* KCa7 (space group Fm-3m): r2SCAN meta-GGA width of the clear window above the lowest plasmon 0.17 eV, width of the hyperbolic range of photon energy 0.00 eV, chroma C* 8, lightness L* 91, redness a* -2, yellowness b* 7
* LiCuSb (space group F-43m): r2SCAN meta-GGA width of the clear window above the lowest plasmon 0.41 eV, width of the hyperbolic range of photon energy 0.00 eV, chroma C* 86, lightness L* 86, redness a* -1, yellowness b* 86